Calculated properties

compound & symmetry & theory & remark & energy of mixing from SiGe and SiC in the Pm structure [meV/atom] \\
\hline
Si$_8$GeC$_7$ & Pm, #6 & PET-MAD-S 1.6 (machine-learned potential) & doubtful: the cell and its end members may not have kept one structure & 25.02 \\
ordered Si$_{1.5}$Ge$_{0.5}$C & Pm, #6 & PW91 & doubtful: it includes the strain energy of another functional's geometry & 33.06 \\
Si$_2$GeC & Pm, #6 & DFT-PBEsol & doubtful: it includes the strain energy of another functional's geometry & 51.80 \\